At the r2SCAN ΔSCF on r2SCAN+rVV10 geometries level, a C atom (in C5H7O2; bonded to O and 2 C; one of 2 alike) of the adsorbed product of the step Cu(acac)2 → Cu(acac)* + acac* on clean Al(111) (adsorbate coverage of 0.91 per nm²) (remark: its lab check passed, but had no case like this; the product may have lower forms) shows a C 1s binding energy (referenced to the Fermi level, calibrated to one measured line) of 285.74 eV. At the rev-vdW-DF2 level, O adatom on Si-precovered (15.8 per nm²), Si-terminated PtSi(011) (axes b < a < c) (1.58 nm² of surface per periodic cell) (remark: this method missed its lab check on clean surfaces; the search may have missed a lower arrangement of the layer) shows an E<sub>f</sub> (vs. H<sub>2</sub>O(g), H<sub>2</sub>(g)) of -1.03 eV. According to HSE06, N on O's site next to a vacancy of O in MgO [Fm-3m] (charge +2, spin 1/2, about C2 symmetry, nucleus: Mg with 5 O at 2.03 to 2.11 Å and 1 N at 2.19 Å, 2.19 Å from the atom with the most spin, mean of 2 alike) has a ²⁵Mg quadrupolar coupling constant C<sub>Q</sub> of 2.95 MHz, an asymmetry parameter η of 0.21, a spin density integrated over the atom's Voronoi cell of 0.037 electrons, a s-projected spin magnetization within the atom's PAW sphere of 0.002 electrons, a p-orbital spin population in the atom's PAW sphere of 0.007 electrons and a d contribution to the site's PAW-sphere spin magnetisation of 0.005 electrons. At the HSE06 level, Mg<sub>Ga</sub>–F<sub>i</sub> in GaN (charge -1, spin 1/2, about Cs symmetry, nucleus: Mg with 1 F at 1.85 Å and 3 N at 2.00 to 2.04 Å, part of the defect, 2.88 Å from the atom with the most spin) (remark: the isotropic part lacks core polarization) shows an isotropic HFCC of magnesium-25 of 1.31 MHz and an anisotropic ²⁵Mg hyperfine coupling constant b (A∥ = a + 2b) of -0.21 MHz. At the LAK on r2SCAN geometries level, Zn<sub>2</sub>SnO<sub>4</sub> (P<sub>4122</sub>):Hf_Sn 25%, 3.1×10²¹ cm⁻³ (periodic dopants in charge state q = 0, undoped lattice parameters from r2SCAN, w/o SOC) (remark: not checked against measurements) shows a host-band free-carrier count per dopant of 0.00. At the HSE06 on r2SCAN geometries level, an O atom (bonded to 3 Ga and 1 Zn; 2.43 Å from the defect) at an O vacancy (charge +2; the missing O was bonded to 3 Ga; nearest metals Ga at 2.6 Å, Ga at 2.7 Å, Ga at 2.8 Å, Ga at 3.0 Å and Ga at 3.4 Å) in a-GaZnO (Ga:Zn = 5:1) (remark: such values missed their lab check; a learned potential made the glass; the sign means little, as η is near 1) shows a ¹⁷O quadrupole coupling constant (C_Q) of 4.85 MHz. At the HSE06 on r2SCAN geometries level, a Ga atom (neighbours O at 1.87, 1.89, 1.92, 1.95 and 2.19 Å; nearest metal Zn at 2.85 Å; 4.44 Å from the defect) at an O vacancy holding one H (charge 0; as H on metal; the missing O was bonded to 2 Ga and 1 Zn; nearest metals Ga at 1.8 Å, Ga at 1.8 Å, Ga at 3.5 Å, Zn at 3.6 Å and Zn at 3.6 Å) in a-GaZnO (Ga:Zn = 1:1) (remark: not checked against measurements; a learned potential made the glass; this method's Ga and In couplings were 30 to 70% too small in two measured radicals; the isotropic part lacks core polarization; this form is never the stable one in HSE06) shows a ⁶⁹Ga isotropic hyperfine coupling constant of 41.8 MHz, a ⁶⁹Ga principal hyperfine coupling (smallest in magnitude) of 40.6 MHz, a principal ⁶⁹Ga HFCC (middle in magnitude) of 41.0 MHz and a largest-magnitude principal component of the gallium-69 hyperfine interaction of 43.7 MHz. At the r2SCAN+rVV10 + harmonic transition-state theory on rescaled rev-vdW-DF2 geometries and vibrations level, outward diffusion of F at the Mo(111) surface (the most weakly bound atom of an adsorbed layer of 9.7 F atoms/nm² (5 per cell), with the others left on the surface, from its most stable site 2.15 to 4.3 Å deep to that up to 2.15 Å deep) (remark: not checked against measurements; metastable, as a structure with another adatom moved lies lower) shows a lg(k/s⁻¹) at 200 °C of 10.8, a lg(k/s⁻¹) at 300 °C of 11.2 and a lg(k/s⁻¹) at 400 °C of 11.5.